Calculated properties

Q: What does r2SCAN give for the (111) surface of cubic InMgS2 [Fd-3m]?
A: The surface energy is 0.14 J/m2.

Task: estimate the r2SCAN+U result for rhombohedral CuAcO2 [R-3m].
Answer: highest vibration at Γ, without the longitudinal shift 630 cm⁻¹, share of the strongest infrared line in the strength of all 56 %, strength of the strongest infrared line 1071 km/mol per formula unit, strength per volume of all the infrared lines 24.26 km/mol per Å³ and frequency of the strongest infrared line 277 cm⁻¹

Q: What does r2SCAN give for the (001) surface of B3O2F5 [P21/c]?
A: The surface energy is 0.02 J/m2.

Q: What does fully quasi-harmonic phonons in HSE06 (with r2SCAN's k-mesh correction) give for tetragonal ZnSnN2 (zinc tin nitride) [P-4m2]?
A: The mean linear thermal expansion at 300 K in the full quasi-harmonic approximation by HSE06 is 4.5 10⁻⁶/K.

Task: estimate the r2SCAN result for the (102) surface of HoScPd [Pnma].
Answer: work function 2.91 eV

Q: What does a fit to the RPA's screening (on r2SCAN's bands) give for trigonal ZrGa2ZnN4 [P3m1]?
A: The inverse range of the screening is 1.42 Å⁻¹.

Task: estimate the r2SCAN+U+rVV10 result for NiO [Fm-3m].
Answer: net magnetic moment 0.00 μB/atom

Task: estimate the r2SCAN result for Na3HTe [Pm-3m] (temperature: 300).
Answer: lattice thermal conductivity in its best direction at 300 K by the Boltzmann equation in r2SCAN 1.60 W/(m K), mean lattice thermal conductivity with one isotope of each element at 300 K by the Boltzmann equation in r2SCAN 1.61 W/(m K), share of the heat-carrying phonons' scattering that is by four-phonon collisions at 300 K by the Boltzmann equation in r2SCAN 18.0 %, free path beyond which half of the heat is carried at 300 K by the Boltzmann equation in r2SCAN 6.5 nm, lattice thermal conductivity along a at 300 K by the Boltzmann equation in r2SCAN 1.60 W/(m K) and lattice thermal conductivity along b at 300 K by the Boltzmann equation in r2SCAN 1.60 W/(m K)

Q: What does r2SCAN give for LiBe2AlS4 [I-42m]?
A: The formation energy is -1.30 eV/atom.

Q: What does r2SCAN+rVV10 give for rhombohedral GeSiTe3 [R-3]?
A: The net magnetic moment is 0.00 μB/atom.

Task: estimate the r2SCAN+rVV10 result for the (151) surface of orthorhombic SnLi3Ge2 [Cmmm].
Answer: work function 3.83 eV

Task: estimate the r2SCAN result for cubic Sc8AsSe7 [Fm-3m].
Answer: volume 20.4 Å³/atom

Task: estimate the r2SCAN result for orthorhombic GaBeBO4 [I212121].
Answer: shear modulus 101 GPa and Young's modulus 261 GPa

Task: estimate the HSE06 result for trigonal CaSiTeO6 [P-31c] (temperature: 300).
Answer: lattice thermal conductivity along c at 300 K by the Boltzmann equation in HSE06 5.65 W/(m K)

Task: estimate the r2SCAN+rVV10 result for the (0001) surface of ScAlBr6 [R3].
Answer: surface energy 0.10 J/m2

Q: What does r2SCAN give for hexagonal AlTiMg2B8 [P6/mmm]?
A: The formation energy is -0.40 eV/atom.

Task: estimate the G₀W₀@r2SCAN result for trigonal WTeSe [P-3m1].
Answer: complexity factor of the electrons by G0W0 5.9, electron mass by G0W0, in the lightest direction 0.51 mₑ, electron mass by G0W0, in the heaviest direction 0.60 mₑ, assured complexity factor of the electrons by G0W0 5.9 and assured density-of-states mass of the electrons by G0W0 1.75 mₑ

Task: estimate the r2SCAN+D4 result for Hf2C [R-3m].
Answer: energy above competing phases 41 meV/atom and states at Fermi level 0.65 per eV per atom

Task: estimate the r2SCAN+rVV10 result for trigonal TiMgCl6 [P-31m].
Answer: formation energy -1.95 eV/atom

Q: What does r2SCAN+rVV10 give for monoclinic NbAu3Te4 [P2]?
A: The net magnetic moment is 0.00 μB/atom.

Q: What does r2SCAN0, of the electrons alone, at long wavelengths give for tetragonal La2W3O12 (lanthanum(III) tungstate) [P-421m]?
A: The birefringence is 0.036 and the refractive index is 1.677.

Q: What does r2SCAN give for the (110) surface of cubic Sn2Sr6NH [Fm-3m]?
A: The surface energy is 0.77 J/m2.

Q: What does HSE06 give for monoclinic AgCu3P8 [Pc]?
A: The calculated least direct gap is 1.56 eV.

Task: estimate the HISS result for monoclinic AlGaCu2Se4 [Pc].
Answer: calculated band gap by HISS 2.37 eV and calculated excess of the least direct gap over the band gap by HISS 0.00 eV
Experiment gives CuAl0.5Ga0.5Se2 (alloy) a band gap of 2.21 eV (single crystal, 10 K, from A exciton series, wavelength-modulated reflectivity).

Q: What does r2SCAN+U give for tetragonal CrZnTeO6 [P42nm]?
A: The volume is 10.5 Å³/atom.

Q: What does r2SCAN+U give for orthorhombic V4Ta2O9 [Pbcn]?
A: The density is 7.01 g/cm³ and the energy above competing phases is 7 meV/atom.

Task: estimate the HSE06 result for orthorhombic ZnMgGe2As4 [P2221].
Answer: calculated least direct gap 1.18 eV

Q: What does r2SCAN give for B2CS [I-42d]?
A: The lattice thermal conductivity along c at 300 K by the Boltzmann equation in r2SCAN is 146.69 W/(m K).

Task: estimate the r2SCAN+U result for Cu2Ta2Nb2O11 [C2/c].
Answer: net magnetic moment 0.00 μB/atom

Q: What does r2SCAN give for monoclinic SiB2O5 [C2]?
A: The calculated least direct gap is 7.14 eV.

Q: What does HSE06 give for tetragonal Mg4K10Ge4S17 [P-4b2]?
A: The volume is 28.2 Å³/atom.

Task: estimate the r2SCAN result for orthorhombic NbTi4C3N2 [Immm].
Answer: formation energy -1.33 eV/atom